We ran ωB97X-D3(BJ) on gaseous RuH(C2H5)CpBr(CO) (remark: a species has a lower, rearranged form) and found that its electric dipole moment is 5.81 D.